Computed values

[r2SCAN] Li₂MgO₃Pd (Pmm2): crystal density = 4.29 g/cm³, energy above the convex hull of competing phases = 69 meV atom⁻¹, cohesive energy (E_coh) = 4.35 eV/atom
[r2SCAN] BaCu2S2 (I4/mmm): crystal density = 5.71 g/cm³, cohesive energy (E_coh) = 4.26 eV/atom
[r2SCAN+rVV10] Cl₂GeLa₂ (C2/m): maximum plasma energy ħω_p = 3.34 eV, plasma frequency anisotropy ωp,max/ωp,mid = 3.2
[r2SCAN] Ta6BeSn2 (P-62m): V/N = 17.9 Å³ per atom
[r2SCAN+rVV10] Ba3H2S2Br4 (R3m): formation energy from the elements = -1.86 eV/atom
[HSE06] Mg(ClO₂)₂ (magnesium chlorite) (P1̄): calculated bandgap energy = 3.51 eV
[r2SCAN] Al₄LaLi₂ (R3̄m): calculated bandgap energy = 0.00 eV
[r2SCAN] Nd₂O₂S₃Ti (C2/m): V/N = 19.8 Å³ per atom
[r2SCAN] As₂CsNa (P2₁2₁2₁): net spin moment = 0.00 μB per atom
[r2SCAN+rVV10] HMgRh (I4/mmm): maximum plasma frequency over all directions = 4.40 eV, ħω_p,max − ħω_p,min = 0.85 eV
[r2SCAN+rVV10] Na₂PtTe₂ (Immm): net spin moment = 0.00 μB per atom
[r2SCAN+rVV10] InI (Pm-3m), no spin: formation energy from the elements = -0.46 eV/atom; vs expt.: InI (Cmcm): formation enthalpy -116.3 kJ/mol (298 K)
[r2SCAN] SbSnTe (P3m1): crystal density = 6.77 g/cm³, energy above the convex hull of competing phases = 183 meV atom⁻¹, cohesive energy (E_coh) = 2.68 eV/atom, DOS at the Fermi level = 0.52 per eV per atom
[PBEsol] tetragonal GeP (I4mm): intrinsic (phonon-limited) resistivity along the easy transport direction at 300 K = 3.96 uOhm cm, resistivity anisotropy ρ_max/ρ_min = 7.15, phonon-limited electrical resistivity at 77 K from the Ziman formula = 0.60 uOhm cm, temperature coefficient of the phonon-limited resistivity at 300 K = 0.39 % per K, Drude relaxation time at 300 K = 13.0 fs, Drude plasma frequency ωp from PBEsol = 8.23 eV
[r2SCAN] FeHNi₃ (Pm3̄m): net spin moment = 0.98 μB per atom
[r2SCAN] SrPdH3 (Pm-3m): net spin moment = 0.00 μB per atom